DFT results

We ran PET-OMat-S (machine-learned potential) on Ag2AuBi (F-43m) and found that its lowest optical phonon frequency at Γ (imaginary shown as negative) is 42.25 cm⁻¹. We ran MACE-MPA-0 (machine-learned potential) on Pb2Si6C7Ge (P3m1, no. 156) and found that its lowest optical phonon frequency at Γ (imaginary shown as negative) is 15.00 cm⁻¹. We ran DFT (PBEsol) on VNiSi (F-43m, no. 216) and found that its lowest optical phonon frequency at Γ (imaginary shown as negative) is 281.8 cm⁻¹. We ran DFT (r2SCAN) on MgScGaSnN4 (Pm, no. 6) and found that its lowest optical phonon frequency at Γ (imaginary shown as negative) is 105.9 cm⁻¹. We ran DFT (PBEsol) on tetragonal perovskite PbTiO3 (+4.5% [110] uniaxial strain) (remark: doubtful) and found that its lowest optical phonon frequency at Γ (imaginary shown as negative) is -56.10 cm⁻¹. When anti-NiAs-type NbN ((10-10) in-plane biaxial strain of -3%) is calculated with DFT (PBEsol), the lowest optical phonon frequency at Γ (imaginary shown as negative) is 176.4 cm⁻¹. When L10 NiCu ((001) in-plane biaxial strain of -2.4%) is calculated with PET-OMat-S (machine-learned potential), the lowest optical phonon frequency at Γ (imaginary shown as negative) is 189.2 cm⁻¹. When TaW5N6 (P3m1, no. 156) is calculated with MACE-MPA-0 (machine-learned potential), the lowest optical phonon frequency at Γ (imaginary shown as negative) is 32.19 cm⁻¹. When ordered ZnGa0.5Al1.5O4 (Cm, no. 8) is calculated with MACE-MPA-0 (machine-learned potential), the lowest optical phonon frequency at Γ (imaginary shown as negative) is 110.7 cm⁻¹. We ran rev-vdW-DF2 on ScBN2 (P-3m1, no. 164) and found that its lowest optical phonon frequency at Γ (imaginary shown as negative) is -65.88 cm⁻¹. When Be2Ta (Fd-3m, no. 227) (under an applied pressure of 9 GPa) is calculated with DFT (r2SCAN), the lowest optical phonon frequency at Γ (imaginary shown as negative) is 190.3 cm⁻¹. When NbW3 (Fm-3m) is calculated with SevenNet-l3i5 (machine-learned potential), the lowest optical phonon frequency at Γ (imaginary shown as negative) is 138.1 cm⁻¹. We ran DFT (PBEsol) on SrCl2 (Pnnm, no. 58) (same cell size and shape as CaCl2) and found that its lowest optical phonon frequency at Γ (imaginary shown as negative) is -30.58 cm⁻¹. When wurtzite ZnS (P63mc) (started as wurtzite) is calculated with DFT (r2SCAN), the lowest optical phonon frequency at Γ (imaginary shown as negative) is 71.91 cm⁻¹, the one-third of the trace of the high-frequency dielectric tensor is 5.381, the directionally averaged long-wavelength refractive index is 2.320 and the birefringence n_∥ − n_⊥ relative to the optic axis is 0.024. In the lab, ZnS (phase not stated) shows an electronic permittivity of 5.07 (square of refractive index, labelled sodium D line) and a refractive index of 2.4 (Ag-activated). In the lab, ZnS (wurtzite, P63mc) shows a size of the birefringence of 0.02. We ran WC on Ru3Ni (P-6m2, no. 187) and found that its lowest optical phonon frequency at Γ (imaginary shown as negative) is 126.9 cm⁻¹. When NbZn2 (Fd-3m, no. 227) is calculated with r²SCAN+SOC, the lowest optical phonon frequency at Γ (imaginary shown as negative) is 106.7 cm⁻¹. When AgPO2 (P4mm, no. 99) (under an applied pressure of 1.5 GPa) is calculated with DFT (PBEsol), the lowest optical phonon frequency at Γ (imaginary shown as negative) is 50.94 cm⁻¹. We ran PET-OMat-S (machine-learned potential) on In4B4As3Sb5 (Pmm2) and found that its lowest optical phonon frequency at Γ (imaginary shown as negative) is 21.21 cm⁻¹. We ran PET-OMat-S (machine-learned potential) on La2TiRuO6 (P4/mmm) and found that its lowest optical phonon frequency at Γ (imaginary shown as negative) is -207.5 cm⁻¹. We ran DFT (PBE) on a 2D sheet of HfSe2 (biaxial in-plane strain ε = +1.6%) and found that its lowest optical phonon frequency at Γ (imaginary shown as negative) is 86.24 cm⁻¹. When InGaAlAs3 (P3m1, no. 156) is calculated with PET-OMAD-S (machine-learned potential), the lowest optical phonon frequency at Γ (imaginary shown as negative) is 30.18 cm⁻¹. When B3NP2 (P3m1, no. 156) is calculated with PET-OMAD-S (machine-learned potential), the lowest optical phonon frequency at Γ (imaginary shown as negative) is 133.8 cm⁻¹. We ran PET-OMat-S+D3(BJ) (machine-learned potential) on ordered GaTe0.5Se0.5 (R3m, no. 160) and found that its lowest optical phonon frequency at Γ (imaginary shown as negative) is 46.43 cm⁻¹. We ran DFT (PBEsol) on Mg2ZnO3 (P-3m1, no. 164) (-0.5% [0001] uniaxial strain) and found that its lowest optical phonon frequency at Γ (imaginary shown as negative) is 144.8 cm⁻¹, its one-third of the trace of the high-frequency dielectric tensor is 3.714, its directionally averaged long-wavelength refractive index is 1.927 and its birefringence n_∥ − n_⊥ relative to the optic axis is -0.023. We ran DFT (PBE) on cubic K2SiF6 and found that its lowest optical phonon frequency at Γ (imaginary shown as negative) is 26.22 cm⁻¹, its one-third of the trace of the high-frequency dielectric tensor is 1.853, its directionally averaged long-wavelength refractive index is 1.361 and its birefringence n_∥ − n_⊥ relative to the optic axis is 0.000. In experiments on it, the refractive index is 1.3391 (I1_1 type, at 589 nm). When AgAu2N (P4/mmm, no. 123) ((001) in-plane biaxial strain of -1%) is calculated with DFT (PBE), the lowest optical phonon frequency at Γ (imaginary shown as negative) is -40.75 cm⁻¹. We ran rigid-ion Morse (force field) on ordered Sn0.5Si0.5O2 (F-43m, no. 216) and found that its lowest optical phonon frequency at Γ (imaginary shown as negative) is 76.61 cm⁻¹. When CoPdSi2 (P21, no. 4) is calculated with PET-OMat-S (machine-learned potential), the lowest optical phonon frequency at Γ (imaginary shown as negative) is 97.27 cm⁻¹. We ran MACE-MPA-0+D3(BJ) (machine-learned potential) on Cu2InGaO4 (P-3m1) and found that its lowest optical phonon frequency at Γ (imaginary shown as negative) is 42.01 cm⁻¹. We ran PET-OMat-S (machine-learned potential) on Lu2Pd2Si (P4/mbm, no. 127) and found that its lowest optical phonon frequency at Γ (imaginary shown as negative) is 18.71 cm⁻¹. When WGe (P-6m2) is calculated with AM05, the lowest optical phonon frequency at Γ (imaginary shown as negative) is 214.4 cm⁻¹. We ran SevenNet-l3i5 (machine-learned potential) on Mg4Cd3O7 (R-3m, no. 166) and found that its lowest optical phonon frequency at Γ (imaginary shown as negative) is 55.27 cm⁻¹.